{"compound": "clean TiN(100) surface", "system": "MoO2Cl2 adsorbed on a full inhibitor layer of butanoic acid (bound by nPrCOOH → C4H7O2* + ½ H2; 5.6 per nm²), 1.78 nm² of surface per supercell", "method": "transition-state theory on r2SCAN+rVV10", "remark": "not checked against measurements; the adsorbed precursor is ionized, so this holds only at about one per cell; with estimated vibrations", "molecular desorption activation energy from the local Arrhenius slope at 400 °C [eV]": 0.64, "log10 of the desorption prefactor of the molecularly adsorbed species in s⁻¹ at 400 °C": 16.4, "250 °C rate constant for desorption as the intact molecule, as log10(k/s⁻¹)": 10.2, "400 °C rate constant for desorption as the intact molecule, as log10(k/s⁻¹)": 11.6, "550 °C rate constant for desorption as the intact molecule, as log10(k/s⁻¹)": 12.5}
{"compound": "bare W(110)", "system": "reaction Ta(NMe2)5 → Ta(NMe2)4* + NMe2* (Ta(NMe2)5 = pentakis(dimethylamido)tantalum) at a full inhibitor layer of aniline (bound by aniline → C6H6N* + ½ H2; 2.7 per nm²), 1.48 nm² cell, gas at 10 Pa", "method": "transition-state theory on rev-vdW-DF2//r2SCAN+rVV10", "remark": "not checked against measurements; with estimated vibrations", "log10[k(250 °C)/s⁻¹] for the adsorbed precursor state reacting": -16.0}